First-principles data

Compound, Space group, Theory, Density of states within about 0.2 eV of the Fermi level [states/eV per atom], Mean Fermi velocity [10⁵ m/s]
Heusler YCu2In, Fm-3m, r2SCAN+SOC, 0.332, 7.141